First-principles data

Task: estimate the PET-OMAD-S (machine-learned potential) result for Pt₂La₂O₇ (space group Fd3̄m).
Answer: V/N 13.4 Å³/atom